r²SCAN molecular dynamics predicts that the recoil ejection of NH from the surface of β-Si3N4(0001) with 6.0 Cl and 6.0 NH per nm² (single 11.86 eV recoil event, entire NH fragment knocked perpendicularly away from the surface, initially held by 2 N–Si bonds with its N atom 1.88 Å lower than the highest atom, lateral cell area 1.50 nm², 0 K) has a height gain of the NH after 150.34 fs of 3.51 Å, a height gain of the NH after 190.84 fs of 4.02 Å and a height gain of the NH after 222.34 fs of 4.51 Å.